Computed values

According to PBEsol on HSE06 geometries, the S(C)-Oᵢ associate in 4H-SiC (4H polytype, charge +1, spin 1/2, on the quasi-cubic site of C, about C1 symmetry, nucleus: Si with 1 O at 1.78 Å and 4 C at 1.90 to 1.95 Å, 1.9 Å from the atom with the most spin) (remark: this charge is never the stable one; the isotropic part lacks core polarization) has a ²⁹Si a_iso of 15.9 MHz and a ²⁹Si anisotropic hyperfine parameter b (with A∥ = a + 2b) of -0.67 MHz.

According to PBEsol ΔSCF on r2SCAN geometries, an N atom (bonded to 5 Ta at 2.03 to 2.17 Å; 3.2 Å from the defect's centre; 2.7 Å into the electrode from the electrode's outer plane) at interstitial O (3.3 Å into the electrode from the electrode's outer plane) in a stack of amorphous SiO₂ film with TaN(001) top and bottom electrodes and 4.0 × 10¹⁴ cm⁻² of extra oxygen (remark: atoms' shifts narrowly missed their lab check; one small model of the interface; includes a wider rearrangement of the stack) has a ΔBE (N 1s, same atom, with defect minus without) of -1.28 eV, a N 1s initial-state shift referenced to the same atom without the defect of -1.34 eV and a core-hole screening contribution to the N 1s shift with respect to the same atom in the absence of the defect of 0.06 eV.

At the RPBE level, HfB2 (P6/mmm) (AlB2-type structure, in shear on (0001) along [2-1-10], other stresses relaxed) (remark: not checked against measurements) shows an engineering shear strain γ_m corresponding to the stress maximum of 28 %.

At the ωB97X-D3(BJ) level, the gas-phase protolysis Sc(Me-amd)Cp2 + CH3OH → Sc(CH3O)Cp2 + HMe-amd (HMe-amd: N,N'-dimethylacetamidine, Me-amd: N,N'-dimethylacetamidinate) shows a ΔS_rxn at 298 K and 1 bar of 20.3 J/(mol K) and a change in zero-point energy on reaction of 2.4 kJ/mol.

According to r2SCAN+rVV10, the band of the bend of CH bonded to two C and Rh (mixed with the C-C stretch of CH bonded to two C and Rh; the highest in wavenumber of 6 such; 2 modes per cell) at the reacting site before the step C5H5* + H* → CpH (earlier: CpH dissociates at a bond to H) on clean Rh(111) (computational cell 1.0 nm² in area) (remark: such values missed their lab check in r2SCAN+rVV10) has an intensity-weighted band center in the harmonic approximation of 1374 1/cm and a harmonic wavenumber ν̃ of the deuterated analogue (D instead of H) of 1248 1/cm.

According to DD-RSH-CAM, interstitial Pt in AlSb (F-43m) (remark: this charge state isn't settled) has a d_min(Pt–Al), q = +1 of 2.54 Å.

At the r2SCAN level, C on S's site next to C on S's site in 2H-WS2 (P63/mmc) (2H polytype, at the measured lattice, charge 0, D3h symmetry, atom: one of the defect's two C, with 1 C and 3 W as neighbours) shows a highest single-atom vibrational wavenumber with all other atoms frozen of 691 1/cm, an Einstein wavenumber along the intermediate principal axis (all other atoms fixed) of 688 1/cm and an Einstein wavenumber along the softest principal axis (all other atoms fixed) of 611 1/cm.

At the HSE06 level, the Si(Hf)-v(O) associate in ordered Hf₀.₅Zr₀.₅O₂ (Pc, No. 7) (O position, neighbour shell 2 Hf + 1 Zr averaging 2.11 Å, spin moment 0 μB at q = 0, 1 μB at q = -1, metastable at q = 0) (remark: one vibration describes it poorly; such values missed their lab check) shows a Huang–Rhys factor in charge state 0, starting from the geometry of charge state -1 of 22, an effective mode energy in charge state 0, one-dimensional 0/-1 configuration coordinate of 42 meV, a Huang–Rhys factor in charge state -1, starting from the geometry of charge state 0 of 31 and an effective mode energy in charge state -1, one-dimensional 0/-1 configuration coordinate of 26 meV.

According to binary-encounter-Bethe (BEB) theory on G0W0 levels//ωB97X-D3(BJ), gaseous SbOCl3 (name: trichlorooxoantimony) (remark: not checked against measurements) has a rate coefficient for ionization by electron impact (Maxwell–Boltzmann distribution, k_BT_e = 2 eV) of 2e-16 m³/s, a rate coefficient for ionization by electron impact (Maxwell–Boltzmann distribution, k_BT_e = 3 eV) of 2.2e-15 m³/s, a rate coefficient for ionization by electron impact (Maxwell–Boltzmann distribution, k_BT_e = 5 eV) of 1.7e-14 m³/s and a rate coefficient for ionization by electron impact (Maxwell–Boltzmann distribution, k_BT_e = 10 eV) of 9.8e-14 m³/s.

At the DD-r2SCAN level, the Al(Ti) defect in anatase TiO₂ (μ_tot(q = +1) = 2 μB, μ_tot(q = 0) = 1 μB) (remark: the same atoms are lower as another defect; the host also self-traps holes; such values missed their lab check) shows a vertical valence-band-to-defect transition energy, initial charge +1 of 2.24 eV.

According to ωB97M-V//ωB97X-D3(BJ), the product complex of the gas-phase protolysis Nb((CH3)3CN)(N(CH3)2)3 + CH3CH(CH3)OH → Nb(CH3CH(CH3)O)((CH3)3CN)(N(CH3)2)2 + HN(CH3)2 (singlet) (remark: not checked against measurements) has an enthalpy at 298 K with respect to the infinitely separated reactants of -114.4 kJ/mol.

At the TASK level, an N vacancy near the interface of SiO2 on Si3N4 (model 2) (site in the amorphous Si₃N₄ film, 4.9 Å off interface 2, CN = 3 (Si)) (remark: one site in one model; not converged with the cell's size; the same calculation in HSE06 missed its lab check) shows an ε(-1/-3) − E_VBM, a-Si₃N₄ of 3.35 eV.